Relaxed structures from a DFT study of a neutral C atom on As's site in clean InAs(001)-β2(2×4)

They can include metastable forms and reference structures, such as a clean host or a free molecule. Learned potentials proposed many of the starting structures, and made any amorphous part.

A slab (As87CH24In76, net moment 1 μB), relaxed in r2SCAN+rVV10 with the first 56 atoms held:
188
Lattice="17.2042 0 0 0 17.2042 0 0 0 30" pbc="T T F"
H 0.987 0 6
H 3.314 0 6
H 7.615 0 6
H 9.589 0 6
H 11.916 0 6
H 16.217 0 6
H 3.314 4.301 6
H 5.288 4.301 6
H 7.615 4.301 6
H 11.916 4.301 6
H 13.89 4.301 6
H 16.217 4.301 6
H 0.987 8.602 6
H 3.314 8.602 6
H 7.615 8.602 6
H 9.589 8.602 6
H 11.916 8.602 6
H 16.217 8.602 6
H 3.314 12.903 6
H 5.288 12.903 6
H 7.615 12.903 6
H 11.916 12.903 6
H 13.89 12.903 6
H 16.217 12.903 6
As 2.15 0 6.994
As 6.452 0 6.994
As 10.753 0 6.994
As 15.054 0 6.994
As 2.15 4.301 6.994
As 6.452 4.301 6.994
As 10.753 4.301 6.994
As 15.054 4.301 6.994
As 2.15 8.602 6.994
As 6.452 8.602 6.994
As 10.753 8.602 6.994
As 15.054 8.602 6.994
As 2.15 12.903 6.994
As 6.452 12.903 6.994
As 10.753 12.903 6.994
As 15.054 12.903 6.994
In 2.15 2.15 8.514
In 6.452 2.15 8.514
In 10.753 2.15 8.514
In 15.054 2.15 8.514
In 2.15 6.452 8.514
In 6.452 6.452 8.514
In 10.753 6.452 8.514
In 15.054 6.452 8.514
In 2.15 10.753 8.514
In 6.452 10.753 8.514
In 10.753 10.753 8.514
In 15.054 10.753 8.514
In 2.15 15.054 8.514
In 6.452 15.054 8.514
In 10.753 15.054 8.514
In 15.054 15.054 8.514
As 12.93 2.098 10.043
As 0.02 2.18 10.048
As 8.63 2.18 10.047
As 0.022 6.426 10.031
As 8.621 6.419 10.022
As 4.324 6.501 10.024
As 12.926 6.508 10.027
As 4.317 10.705 10.049
As 12.927 10.698 10.042
As 0.021 10.773 10.045
As 8.631 10.777 10.048
As 0.021 15.02 10.034
As 8.62 15.02 10.022
As 4.325 15.102 10.026
As 12.928 15.111 10.028
As 4.318 2.106 10.051
In 4.358 4.321 11.502
In 12.98 4.311 11.483
In 8.68 8.581 11.537
In 4.359 12.917 11.5
In 12.977 12.911 11.478
In 0.062 17.195 11.544
In 8.675 17.187 11.529
In 0.107 4.314 11.585
In 8.734 4.317 11.583
In 0.059 8.592 11.551
In 4.42 8.585 11.62
In 13.02 8.595 11.632
In 0.109 12.9 11.583
In 8.732 12.915 11.58
In 4.42 17.189 11.62
In 13.044 17.198 11.631
As 6.526 4.313 13.016
As 15.115 4.359 13.038
As 6.526 12.887 13.015
As 15.114 12.904 13.036
As 2.247 4.346 13.078
As 10.888 4.336 13.063
As 10.823 8.546 13.096
As 2.222 8.55 13.092
As 6.568 8.599 13.121
As 2.249 12.955 13.077
As 10.888 12.963 13.059
As 2.222 17.158 13.092
As 6.57 17.202 13.119
As 10.83 17.158 13.075
As 15.162 8.574 13.153
As 15.18 17.175 13.155
In 2.287 2.165 14.52
In 10.803 2.159 14.508
In 2.296 10.768 14.505
In 10.795 10.783 14.491
In 6.546 2.196 14.576
In 15.148 2.215 14.553
In 6.553 6.42 14.597
In 6.554 10.778 14.599
In 15.11 10.779 14.594
In 6.546 15.004 14.568
In 2.157 6.427 14.699
In 10.922 6.403 14.693
In 15.099 6.426 14.698
In 2.159 15.038 14.701
In 10.925 15.045 14.683
In 15.15 14.982 14.653
As 0.146 2.222 15.996
As 12.946 2.193 15.979
As 0.149 10.821 15.983
As 12.895 10.754 16.029
As 4.398 2.222 16.083
As 8.698 2.232 16.074
As 4.385 6.379 16.105
As 8.71 6.396 16.112
As 4.391 10.82 16.09
As 8.712 10.811 16.088
As 4.394 14.979 16.096
As 8.701 14.974 16.089
As 0.007 6.387 16.296
As 13.024 6.44 16.343
As 0.017 15.018 16.302
As 13.07 15.041 16.275
In 8.736 0.006 17.448
In 4.371 0.003 17.465
In 4.389 8.604 17.481
In 8.923 8.611 17.525
In 17.106 8.728 17.536
In 13.287 0.156 17.582
In 17.006 0.159 17.576
In 13.137 4.14 17.742
In 4.479 4.294 17.74
In 8.662 4.303 17.727
In 12.608 8.718 17.71
In 13.026 12.787 17.711
In 4.484 12.9 17.736
In 8.646 12.893 17.721
In 17.113 4.144 17.786
In 17.193 12.761 17.759
As 6.617 8.608 18.822
C 10.754 8.624 18.843
As 2.126 0.018 18.908
As 6.558 0.005 18.873
As 10.971 0.026 18.904
As 14.959 9.595 18.901
As 2.142 8.615 18.963
As 10.865 4.362 19.249
As 15.097 11.966 19.24
As 15.149 0.883 19.318
As 2.262 4.286 19.272
As 10.827 12.822 19.278
As 2.278 12.888 19.289
As 15.12 3.376 19.369
As 6.571 4.294 19.403
As 6.567 12.887 19.41
In 10.304 6.874 20.09
In 10.273 10.322 20.144
In 2.926 1.991 20.414
In 10.215 2.047 20.396
In 2.946 6.582 20.403
In 2.967 10.603 20.44
In 2.91 15.223 20.383
In 10.225 15.189 20.365
In 6.571 1.895 20.702
In 6.637 6.723 20.661
In 6.635 10.461 20.688
In 6.571 15.301 20.682
As 8.794 7.333 22.159
As 8.777 9.822 22.201
As 4.494 1.225 22.317
As 8.656 1.233 22.3
As 4.547 7.343 22.283
As 4.555 9.825 22.315
As 4.488 15.948 22.296
As 8.659 15.955 22.282

A slab (As87CH24In76, net moment 1 μB), relaxed in r2SCAN+rVV10 with the first 56 atoms held:
188
Lattice="17.2042 0 0 0 17.2042 0 0 0 30" pbc="T T F"
H 0.987 0 6
H 3.314 0 6
H 7.615 0 6
H 9.589 0 6
H 11.916 0 6
H 16.217 0 6
H 3.314 4.301 6
H 5.288 4.301 6
H 7.615 4.301 6
H 11.916 4.301 6
H 13.89 4.301 6
H 16.217 4.301 6
H 0.987 8.602 6
H 3.314 8.602 6
H 7.615 8.602 6
H 9.589 8.602 6
H 11.916 8.602 6
H 16.217 8.602 6
H 3.314 12.903 6
H 5.288 12.903 6
H 7.615 12.903 6
H 11.916 12.903 6
H 13.89 12.903 6
H 16.217 12.903 6
As 2.15 0 6.994
As 6.452 0 6.994
As 10.753 0 6.994
As 15.054 0 6.994
As 2.15 4.301 6.994
As 6.452 4.301 6.994
As 10.753 4.301 6.994
As 15.054 4.301 6.994
As 2.15 8.602 6.994
As 6.452 8.602 6.994
As 10.753 8.602 6.994
As 15.054 8.602 6.994
As 2.15 12.903 6.994
As 6.452 12.903 6.994
As 10.753 12.903 6.994
As 15.054 12.903 6.994
In 2.15 2.15 8.514
In 6.452 2.15 8.514
In 10.753 2.15 8.514
In 15.054 2.15 8.514
In 2.15 6.452 8.514
In 6.452 6.452 8.514
In 10.753 6.452 8.514
In 15.054 6.452 8.514
In 2.15 10.753 8.514
In 6.452 10.753 8.514
In 10.753 10.753 8.514
In 15.054 10.753 8.514
In 2.15 15.054 8.514
In 6.452 15.054 8.514
In 10.753 15.054 8.514
In 15.054 15.054 8.514
As 4.317 2.101 10.047
As 12.926 2.093 10.044
As 0.022 2.168 10.044
As 8.632 2.176 10.049
As 0.023 6.43 10.03
As 8.622 6.422 10.023
As 4.325 6.506 10.022
As 12.924 6.513 10.029
As 4.317 10.704 10.047
As 12.926 10.694 10.046
As 0.023 10.768 10.047
As 8.632 10.779 10.048
As 0.024 15.031 10.033
As 8.623 15.019 10.023
As 4.324 15.104 10.022
As 12.923 15.113 10.031
In 4.366 4.319 11.49
In 12.96 4.31 11.473
In 8.672 8.585 11.538
In 4.351 12.919 11.492
In 12.969 12.91 11.479
In 8.671 17.183 11.535
In 0.131 4.306 11.563
In 8.726 4.317 11.581
In 0.066 8.59 11.565
In 4.422 8.589 11.623
In 13.028 8.593 11.647
In 0.122 12.906 11.569
In 8.742 12.916 11.582
In 0.071 17.196 11.561
In 4.423 17.187 11.62
In 13.023 17.199 11.643
As 6.522 4.294 13.006
As 15.124 4.331 12.99
As 6.522 12.898 12.993
As 15.124 12.93 13.005
As 2.258 4.357 13.067
As 10.879 4.354 13.068
As 10.816 8.55 13.105
As 2.234 8.552 13.107
As 6.568 8.599 13.127
As 2.248 12.948 13.077
As 10.889 12.945 13.077
As 2.236 17.163 13.106
As 6.568 17.196 13.126
As 10.813 17.16 13.104
As 15.169 8.58 13.167
As 15.169 17.167 13.159
In 2.338 2.187 14.518
In 10.738 2.184 14.517
In 15.137 2.216 14.53
In 2.286 10.77 14.526
In 10.791 10.768 14.526
In 6.536 2.185 14.59
In 6.538 6.403 14.582
In 15.14 6.374 14.643
In 6.537 10.801 14.577
In 15.139 10.824 14.57
In 6.538 14.994 14.571
In 2.203 6.423 14.712
In 10.877 6.421 14.711
In 2.164 15.028 14.701
In 10.915 15.026 14.701
In 15.14 14.977 14.663
As 0.155 2.197 15.948
As 12.919 2.174 15.951
As 0.142 10.837 16.002
As 12.935 10.815 16.005
As 4.415 2.283 16.125
As 8.661 2.293 16.122
As 4.416 6.308 16.139
As 8.663 6.298 16.135
As 4.394 10.831 16.091
As 8.683 10.842 16.088
As 4.391 14.963 16.105
As 8.688 14.952 16.102
As 0.022 6.446 16.267
As 13.056 6.449 16.268
As 0.015 14.987 16.298
As 13.063 14.99 16.299
In 4.391 0.016 17.422
In 8.689 0.016 17.406
In 4.388 8.582 17.425
In 8.692 8.582 17.409
In 17.096 0.131 17.543
In 13.193 0.123 17.559
In 13.276 8.767 17.598
In 17.012 8.775 17.583
In 0.184 4.188 17.663
In 12.898 4.181 17.651
In 13.151 12.744 17.795
In 17.135 12.751 17.806
In 4.469 12.893 17.765
In 8.616 12.893 17.774
In 4.775 4.295 17.907
In 8.31 4.295 17.912
As 6.544 0.114 18.862
As 15.142 3.294 18.911
As 6.545 8.484 18.86
As 2.135 8.623 18.873
As 10.939 8.622 18.867
As 2.154 17.199 18.902
As 10.919 17.198 18.896
As 15.148 0.906 19.192
As 2.369 4.283 19.219
As 10.718 4.282 19.219
C 6.541 4.29 19.292
As 15.149 9.478 19.328
As 2.269 12.879 19.321
As 10.819 12.878 19.324
As 15.14 11.971 19.399
As 6.54 12.886 19.462
In 2.861 6.609 20.35
In 10.221 6.609 20.347
In 2.886 1.993 20.395
In 10.196 1.993 20.392
In 6.543 2.28 20.422
In 6.542 6.306 20.41
In 2.94 10.552 20.431
In 10.143 10.551 20.431
In 2.93 15.215 20.413
In 10.152 15.215 20.413
In 6.544 10.378 20.684
In 6.543 15.398 20.662
As 4.572 1.379 22.206
As 8.514 1.379 22.207
As 4.553 7.181 22.177
As 8.532 7.18 22.178
As 4.501 9.664 22.301
As 8.586 9.662 22.303
As 4.499 16.099 22.282
As 8.586 16.099 22.285

A slab (As87CH24In76, net moment 1 μB), relaxed in r2SCAN+rVV10 with the first 56 atoms held:
188
Lattice="17.2042 0 0 0 17.2042 0 0 0 30" pbc="T T F"
H 0.987 0 6
H 3.314 0 6
H 7.615 0 6
H 9.589 0 6
H 11.916 0 6
H 16.217 0 6
H 3.314 4.301 6
H 5.288 4.301 6
H 7.615 4.301 6
H 11.916 4.301 6
H 13.89 4.301 6
H 16.217 4.301 6
H 0.987 8.602 6
H 3.314 8.602 6
H 7.615 8.602 6
H 9.589 8.602 6
H 11.916 8.602 6
H 16.217 8.602 6
H 3.314 12.903 6
H 5.288 12.903 6
H 7.615 12.903 6
H 11.916 12.903 6
H 13.89 12.903 6
H 16.217 12.903 6
As 2.15 0 6.994
As 6.452 0 6.994
As 10.753 0 6.994
As 15.054 0 6.994
As 2.15 4.301 6.994
As 6.452 4.301 6.994
As 10.753 4.301 6.994
As 15.054 4.301 6.994
As 2.15 8.602 6.994
As 6.452 8.602 6.994
As 10.753 8.602 6.994
As 15.054 8.602 6.994
As 2.15 12.903 6.994
As 6.452 12.903 6.994
As 10.753 12.903 6.994
As 15.054 12.903 6.994
In 2.15 2.15 8.514
In 6.452 2.15 8.514
In 10.753 2.15 8.514
In 15.054 2.15 8.514
In 2.15 6.452 8.514
In 6.452 6.452 8.514
In 10.753 6.452 8.514
In 15.054 6.452 8.514
In 2.15 10.753 8.514
In 6.452 10.753 8.514
In 10.753 10.753 8.514
In 15.054 10.753 8.514
In 2.15 15.054 8.514
In 6.452 15.054 8.514
In 10.753 15.054 8.514
In 15.054 15.054 8.514
As 4.317 2.099 10.049
As 12.927 2.095 10.042
As 0.021 2.168 10.045
As 8.631 2.177 10.048
As 0.022 6.43 10.031
As 8.621 6.42 10.022
As 4.324 6.506 10.023
As 12.926 6.512 10.027
As 12.93 10.698 10.043
As 0.021 10.767 10.047
As 8.631 10.78 10.047
As 0.021 15.033 10.034
As 8.621 15.02 10.023
As 4.325 15.102 10.025
As 12.927 15.11 10.028
As 4.318 10.706 10.05
In 4.351 4.319 11.488
In 12.957 4.311 11.474
In 8.675 8.585 11.535
In 4.36 12.919 11.501
In 12.977 12.911 11.481
In 8.674 17.184 11.533
In 0.12 4.306 11.565
In 8.739 4.317 11.58
In 0.044 8.588 11.567
In 4.424 8.589 11.625
In 13.043 8.597 11.637
In 0.126 12.907 11.567
In 8.741 12.916 11.582
In 0.047 17.198 11.565
In 4.424 17.185 11.624
In 13.04 17.196 11.633
As 6.519 4.295 12.993
As 15.118 4.33 12.997
As 6.53 12.896 13.009
As 15.133 12.931 13.006
As 2.247 4.353 13.072
As 10.883 4.354 13.072
As 2.221 8.567 13.091
As 6.573 8.595 13.131
As 10.83 8.565 13.081
As 10.89 12.945 13.069
As 2.253 12.95 13.08
As 2.222 17.144 13.092
As 10.83 17.142 13.08
As 6.572 17.198 13.131
As 15.16 8.552 13.191
As 15.158 17.198 13.188
In 2.289 2.162 14.494
In 10.8 2.155 14.488
In 2.294 10.774 14.529
In 10.803 10.77 14.517
In 6.544 2.199 14.58
In 15.109 2.249 14.585
In 6.546 6.389 14.576
In 6.556 10.792 14.591
In 15.145 10.815 14.561
In 6.555 14.999 14.583
In 15.101 6.341 14.691
In 2.151 6.443 14.686
In 10.93 6.452 14.687
In 2.164 15.025 14.711
In 10.926 15.022 14.693
In 15.148 14.985 14.657
As 0.146 2.218 15.98
As 12.898 2.266 16.03
As 0.148 10.827 15.999
As 12.943 10.817 15.993
As 4.384 2.207 16.072
As 8.703 2.243 16.066
As 8.704 6.34 16.086
As 4.38 6.379 16.085
As 4.406 10.828 16.095
As 8.706 10.828 16.097
As 4.4 14.96 16.108
As 8.708 14.957 16.11
As 0.008 6.437 16.289
As 13.028 6.375 16.336
As 0.017 15.004 16.305
As 13.071 14.989 16.285
In 8.745 0.013 17.433
In 8.759 8.577 17.441
In 13.171 0.128 17.523
In 4.375 8.601 17.466
In 4.372 17.194 17.464
In 17.058 0.149 17.56
In 13.257 8.747 17.56
In 17.001 8.771 17.586
In 0.044 4.187 17.724
In 4.476 4.29 17.704
In 8.784 4.285 17.771
In 13.163 12.744 17.781
In 17.123 12.752 17.784
In 4.5 12.89 17.768
In 8.661 12.888 17.77
In 12.48 4.184 17.876
As 6.562 0.012 18.858
As 10.949 0.13 18.915
As 14.961 3.292 18.894
As 10.985 8.472 18.89
As 2.129 8.619 18.911
As 6.569 8.585 18.856
As 2.137 17.197 18.932
C 10.623 4.273 19.124
As 15.103 0.903 19.202
As 2.283 4.279 19.297
As 6.574 4.282 19.341
As 15.127 9.474 19.307
As 2.271 12.877 19.281
As 10.859 12.872 19.315
As 15.145 11.966 19.388
As 6.588 12.882 19.46
In 10.252 6.226 20.132
In 10.22 2.357 20.179
In 2.947 1.968 20.423
In 2.924 6.623 20.384
In 10.251 10.48 20.395
In 2.951 10.583 20.42
In 2.937 15.185 20.397
In 10.252 15.271 20.374
In 6.579 6.655 20.649
In 6.575 1.92 20.673
In 6.628 10.431 20.724
In 6.623 15.339 20.699
As 8.763 7.124 22.119
As 8.749 1.426 22.154
As 4.525 1.222 22.319
As 4.517 7.33 22.289
As 8.714 9.609 22.282
As 4.525 9.811 22.319
As 4.518 15.945 22.297
As 8.712 16.14 22.262

A slab (As87CH24In76, net moment 1 μB), relaxed in r2SCAN+rVV10 with the first 56 atoms held:
188
Lattice="17.2042 0 0 0 17.2042 0 0 0 30" pbc="T T F"
H 0.987 0 6
H 3.314 0 6
H 7.615 0 6
H 9.589 0 6
H 11.916 0 6
H 16.217 0 6
H 3.314 4.301 6
H 5.288 4.301 6
H 7.615 4.301 6
H 11.916 4.301 6
H 13.89 4.301 6
H 16.217 4.301 6
H 0.987 8.602 6
H 3.314 8.602 6
H 7.615 8.602 6
H 9.589 8.602 6
H 11.916 8.602 6
H 16.217 8.602 6
H 3.314 12.903 6
H 5.288 12.903 6
H 7.615 12.903 6
H 11.916 12.903 6
H 13.89 12.903 6
H 16.217 12.903 6
As 2.15 0 6.994
As 6.452 0 6.994
As 10.753 0 6.994
As 15.054 0 6.994
As 2.15 4.301 6.994
As 6.452 4.301 6.994
As 10.753 4.301 6.994
As 15.054 4.301 6.994
As 2.15 8.602 6.994
As 6.452 8.602 6.994
As 10.753 8.602 6.994
As 15.054 8.602 6.994
As 2.15 12.903 6.994
As 6.452 12.903 6.994
As 10.753 12.903 6.994
As 15.054 12.903 6.994
In 2.15 2.15 8.514
In 6.452 2.15 8.514
In 10.753 2.15 8.514
In 15.054 2.15 8.514
In 2.15 6.452 8.514
In 6.452 6.452 8.514
In 10.753 6.452 8.514
In 15.054 6.452 8.514
In 2.15 10.753 8.514
In 6.452 10.753 8.514
In 10.753 10.753 8.514
In 15.054 10.753 8.514
In 2.15 15.054 8.514
In 6.452 15.054 8.514
In 10.753 15.054 8.514
In 15.054 15.054 8.514
As 12.927 2.094 10.046
As 0.022 2.168 10.046
As 0.023 6.422 10.028
As 8.62 6.413 10.023
As 4.326 6.498 10.022
As 12.924 6.506 10.028
As 4.318 10.705 10.049
As 12.926 10.698 10.043
As 0.022 10.773 10.043
As 0.023 15.03 10.028
As 8.62 15.027 10.022
As 4.326 15.111 10.022
As 12.924 15.114 10.027
As 4.317 2.105 10.054
As 8.632 2.179 10.055
As 8.631 10.78 10.05
In 4.351 4.32 11.504
In 12.971 4.308 11.483
In 0.059 8.589 11.548
In 8.672 8.578 11.53
In 4.359 12.926 11.489
In 12.97 12.914 11.477
In 8.681 17.186 11.543
In 0.121 4.304 11.573
In 8.742 4.316 11.593
In 4.423 8.582 11.616
In 13.034 8.593 11.631
In 0.121 12.91 11.568
In 8.732 12.923 11.578
In 0.056 17.191 11.557
In 4.415 17.19 11.628
In 13.038 17.195 11.639
As 6.523 4.306 13.014
As 15.124 4.326 13.011
As 6.522 12.894 13.009
As 15.124 12.935 13.002
As 2.246 4.354 13.088
As 10.891 4.352 13.088
As 2.228 8.546 13.082
As 10.82 8.545 13.082
As 6.569 8.601 13.126
As 2.257 12.967 13.065
As 10.88 12.965 13.064
As 10.832 17.148 13.103
As 2.218 17.15 13.103
As 6.568 17.202 13.127
As 15.17 8.567 13.152
As 15.17 17.162 13.169
In 2.276 2.165 14.518
In 10.802 2.163 14.518
In 2.302 10.774 14.478
In 10.775 10.772 14.477
In 15.138 10.813 14.542
In 6.538 2.196 14.583
In 15.139 2.205 14.556
In 6.539 6.412 14.589
In 6.537 10.791 14.594
In 6.539 15.002 14.575
In 2.138 6.44 14.711
In 10.941 6.438 14.711
In 15.141 6.381 14.66
In 2.135 15.028 14.718
In 10.945 15.026 14.718
In 15.141 14.97 14.676
As 0.168 10.82 15.932
As 12.908 10.796 15.934
As 0.137 2.211 15.998
As 12.939 2.188 16.001
As 4.387 2.221 16.088
As 8.69 2.233 16.086
As 4.377 6.383 16.109
As 8.702 6.372 16.107
As 4.381 10.825 16.09
As 8.696 10.837 16.088
As 4.384 14.977 16.101
As 8.696 14.966 16.099
As 0 6.423 16.315
As 13.079 6.426 16.316
As 0.002 14.977 16.331
As 13.077 14.979 16.332
In 4.358 0.001 17.47
In 8.723 0.001 17.454
In 4.327 8.611 17.48
In 8.754 8.611 17.465
In 13.292 0.129 17.582
In 16.996 0.138 17.567
In 13.315 8.78 17.568
In 16.974 8.789 17.553
In 4.45 4.296 17.74
In 8.635 4.296 17.75
In 4.451 12.901 17.743
In 13.182 4.147 17.751
In 17.104 4.154 17.762
In 13.17 12.675 17.775
In 17.115 12.682 17.787
In 8.634 12.901 17.753
C 15.145 9.634 18.416
As 2.113 0.015 18.91
As 6.545 0.004 18.884
As 10.962 0.014 18.905
As 2.064 8.632 18.938
As 6.544 8.61 18.87
As 11.011 8.63 18.933
As 15.142 11.38 19.168
As 15.149 0.872 19.319
As 2.236 4.285 19.269
As 10.852 4.284 19.272
As 2.243 12.891 19.286
As 10.845 12.891 19.289
As 15.14 3.366 19.381
As 6.54 4.288 19.418
As 6.54 12.892 19.426
In 2.901 1.992 20.413
In 10.182 1.99 20.413
In 2.868 6.605 20.38
In 10.214 6.604 20.381
In 2.901 10.601 20.431
In 10.182 10.599 20.43
In 2.891 15.216 20.385
In 10.192 15.216 20.385
In 6.543 1.886 20.721
In 6.543 6.704 20.685
In 6.543 10.483 20.717
In 6.543 15.307 20.703
As 4.461 1.231 22.327
As 8.624 1.229 22.329
As 4.453 7.338 22.289
As 8.631 7.338 22.291
As 4.466 9.818 22.328
As 8.619 9.818 22.33
As 4.455 15.953 22.307
As 8.629 15.952 22.31

A slab (As87CH24In76, net moment 1 μB), relaxed in r2SCAN+rVV10 with the first 56 atoms held:
188
Lattice="17.2042 0 0 0 17.2042 0 0 0 30" pbc="T T F"
H 0.987 0 6
H 3.314 0 6
H 7.615 0 6
H 9.589 0 6
H 11.916 0 6
H 16.217 0 6
H 3.314 4.301 6
H 5.288 4.301 6
H 7.615 4.301 6
H 11.916 4.301 6
H 13.89 4.301 6
H 16.217 4.301 6
H 0.987 8.602 6
H 3.314 8.602 6
H 7.615 8.602 6
H 9.589 8.602 6
H 11.916 8.602 6
H 16.217 8.602 6
H 3.314 12.903 6
H 5.288 12.903 6
H 7.615 12.903 6
H 11.916 12.903 6
H 13.89 12.903 6
H 16.217 12.903 6
As 2.15 0 6.994
As 6.452 0 6.994
As 10.753 0 6.994
As 15.054 0 6.994
As 2.15 4.301 6.994
As 6.452 4.301 6.994
As 10.753 4.301 6.994
As 15.054 4.301 6.994
As 2.15 8.602 6.994
As 6.452 8.602 6.994
As 10.753 8.602 6.994
As 15.054 8.602 6.994
As 2.15 12.903 6.994
As 6.452 12.903 6.994
As 10.753 12.903 6.994
As 15.054 12.903 6.994
In 2.15 2.15 8.514
In 6.452 2.15 8.514
In 10.753 2.15 8.514
In 15.054 2.15 8.514
In 2.15 6.452 8.514
In 6.452 6.452 8.514
In 10.753 6.452 8.514
In 15.054 6.452 8.514
In 2.15 10.753 8.514
In 6.452 10.753 8.514
In 10.753 10.753 8.514
In 15.054 10.753 8.514
In 2.15 15.054 8.514
In 6.452 15.054 8.514
In 10.753 15.054 8.514
In 15.054 15.054 8.514
As 4.318 2.102 10.049
As 12.926 2.098 10.043
As 0.022 2.172 10.043
As 0.023 6.428 10.028
As 8.62 6.423 10.023
As 4.326 6.507 10.022
As 12.924 6.512 10.027
As 12.927 10.702 10.046
As 0.022 10.776 10.046
As 0.023 15.024 10.027
As 8.621 15.015 10.023
As 4.326 15.1 10.023
As 12.924 15.108 10.026
As 8.631 2.176 10.051
As 4.317 10.703 10.053
As 8.633 10.777 10.055
In 4.357 4.323 11.49
In 12.971 4.313 11.479
In 8.68 8.581 11.546
In 4.349 12.919 11.502
In 12.972 12.914 11.488
In 0.06 17.191 11.545
In 8.672 17.18 11.532
In 0.121 4.308 11.569
In 8.735 4.319 11.579
In 0.059 8.593 11.552
In 4.415 8.585 11.63
In 13.034 8.597 11.634
In 0.119 12.909 11.577
In 8.744 12.916 11.59
In 4.423 17.184 11.617
In 13.033 17.195 11.628
As 6.522 4.292 13.005
As 15.124 4.336 13.004
As 6.523 12.895 13.006
As 15.124 12.945 13.018
As 2.255 4.358 13.069
As 10.882 4.356 13.069
As 2.217 8.548 13.104
As 10.832 8.546 13.104
As 6.568 8.59 13.132
As 2.245 12.957 13.089
As 10.892 12.955 13.089
As 2.226 17.145 13.083
As 10.823 17.143 13.083
As 6.568 17.199 13.127
As 15.17 17.169 13.146
As 15.17 8.579 13.157
In 2.299 2.163 14.483
In 10.778 2.162 14.484
In 15.138 2.205 14.537
In 2.276 10.768 14.519
In 10.801 10.766 14.519
In 6.537 2.19 14.589
In 6.538 6.39 14.584
In 6.537 10.79 14.584
In 15.139 10.82 14.556
In 6.538 15 14.576
In 2.136 6.424 14.714
In 10.943 6.422 14.714
In 15.141 6.39 14.656
In 2.136 15.041 14.717
In 10.943 15.039 14.717
In 15.14 14.999 14.675
As 0.162 2.234 15.936
As 12.915 2.21 15.939
As 0.137 10.833 15.998
As 12.939 10.811 16
As 4.383 2.21 16.087
As 8.693 2.222 16.085
As 4.379 6.365 16.105
As 8.7 6.354 16.103
As 4.387 10.816 16.089
As 8.69 10.827 16.087
As 4.383 14.97 16.101
As 8.695 14.959 16.099
As 13.084 6.408 16.317
As 17.2 6.406 16.316
As 0 15.051 16.33
As 13.078 15.053 16.331
In 4.354 8.595 17.471
In 8.727 8.595 17.455
In 4.352 17.195 17.473
In 8.727 17.195 17.457
In 13.287 0.218 17.6
In 17.003 0.226 17.583
In 13.294 8.755 17.582
In 16.994 8.763 17.567
In 13.246 4.12 17.741
In 4.425 4.282 17.743
In 4.452 12.89 17.741
In 17.039 4.127 17.752
In 8.659 4.282 17.752
In 13.181 12.768 17.754
In 17.105 12.775 17.766
In 8.631 12.89 17.751
C 15.142 3.258 18.484
As 2.108 -0.001 18.922
As 10.966 -0.001 18.917
As 2.107 8.607 18.908
As 6.545 8.597 18.879
As 10.968 8.606 18.903
As 6.544 17.202 18.882
As 15.148 1.451 19.13
As 2.186 4.265 19.274
As 10.901 4.264 19.276
As 15.149 9.492 19.322
As 2.241 12.878 19.273
As 10.846 12.878 19.276
As 6.539 4.277 19.411
As 15.14 11.987 19.383
As 6.539 12.882 19.425
In 2.894 1.981 20.419
In 10.188 1.98 20.419
In 2.866 6.588 20.374
In 10.216 6.588 20.374
In 2.9 10.58 20.412
In 10.182 10.579 20.412
In 2.89 15.191 20.387
In 10.192 15.191 20.387
In 6.543 1.879 20.72
In 6.543 6.688 20.69
In 6.543 10.473 20.72
In 6.542 15.298 20.699
As 4.461 1.22 22.327
As 8.623 1.219 22.329
As 4.448 7.325 22.288
As 8.636 7.324 22.29
As 4.459 9.806 22.322
As 8.626 9.806 22.323
As 4.456 15.943 22.304
As 8.628 15.942 22.307
